Simulation summary

Formula	Symmetry	Method	Remark	Magnetization M [μB/atom]
monoclinic KScSiS₄	C2/m, #12	HSEsol	-	0.0
LiAu3Ga4S8	Pmc21	r2SCANh	-	0.0
Tb4MgAs4Te	I-4	r2SCAN	4f moments left out	0.0
tetragonal Ag₂BeSiS₄	I4̄2m, #121	HSE06	-	0.0
trigonal BiScCl₆	P3̄1c, #163	r2SCAN	-	0.0
monoclinic Ag₃PSe₄	C2, #5	r2SCAN+rVV10	-	0.0
orthorhombic SbBrF₂	Cmc2₁, #36	r2SCAN+D4	-	0.0
orthorhombic molybdenum disilicide (MoSi₂)	Fddd, #70	r2SCAN	-	0.0
trigonal Na₃MgAs	P3̄m1, #164	r2SCAN	-	0.0
rhombohedral LiSc₂Ni₂CuSn₂	R3m, #160	r2SCAN	-	0.0
monoclinic Cd₂Sn₂SbP₃	C2, #5	r2SCAN+rVV10	-	0.0
tetragonal BaScSb	P4/nmm, #129	r2SCAN+rVV10	-	0.6
tetragonal yttrium(III) telluride (Y₂Te₃)	P4₂/mmc, #131	optB86b-vdW	-	0.0
cubic ScTc	Pm3̄m, #221	r2SCAN	the magnetic order is undecided	0.0
K2MgTe2	Cmc21	r2SCAN+rVV10	-	0.0
Ra2Pt2Cu	Immm	PBEsol	-	0.0
tetragonal ZnTlAlSiAs₄	I4̄, #82	r2SCAN+rVV10	-	0.0
orthorhombic TiTaO₃N	P2₁2₁2₁, #19	r2SCAN	-	0.0
cubic MnFe	Pm3̄m, #221	r2SCAN	-	0.0
monoclinic Ti₂SeS₃	C2/m, #12	r2SCAN+rVV10	-	0.0
cubic Sr₂ZrGeO₆	Fm3̄m, #225	PBE0	-	0.0
rhombohedral GaAlO₂	R3̄m, #166	r2SCAN	-	0.0
rhombohedral nickel carbide	-	r2SCAN	-	0.0
tetragonal ZrNb₂O	P4/nmm, #129	r2SCAN	-	0.0
orthorhombic KCu₂VTe₄	Ama2, #40	r2SCAN+rVV10	-	0.0
rhombohedral Ir₄GaGe₃	R3, #146	r2SCAN+rVV10	-	0.0
cubic AcMg₂In	Fm3̄m, #225	PBEsol	-	0.0
orthorhombic Th₂GeO₆	Ccce, #68	HSE06	-	0.0
triclinic Gd₃Au₅O₁₂	P1̄, #2	r2SCAN	the magnetic order is undecided	0.0
triclinic La₄O₄(SeO₃)Se	P1̄, #2	r2SCAN	-	0.0
FePd2	I4/mmm	r2SCAN	-	1.3
rhombohedral Co₃NiSi₄	R3, #146	r2SCAN	-	0.0